Calculations on BaCu₂SbAs (space group P4/nmm) with r2SCAN yield an absorptive part of the interband relative permittivity at 3 eV of 15 and an absorptive part of the interband relative permittivity at 5 eV of 7.7.